Simulation summary

mBEEF gives the (010) surface of Al5P3As2 [Cm] (5.9 Å film) (remark: doubtful: it includes the strain energy of another functional's geometry) a surface energy of 1.0 J/m2.

DFT (PBEsol) predicts that the Ag4NiSc5(110) surface [P4/mmm] (6.9 Å film) has a density of states within about 0.2 eV of the Fermi level of 1.022 states/eV per atom.

BEEF-vdW gives a neutral vacancy on the In sublattice (site 5 of 5) in Ag8In5Ni [Pm] (28-atom cell, from the pure elements) (remark: doubtful: it includes the strain energy of another functional's geometry) a formation energy of 0.2 eV.

r²SCAN+D3(BJ) gives AsITe [P2_1/m] a hole mass (harmonic mean over directions) of 0.594 m_e.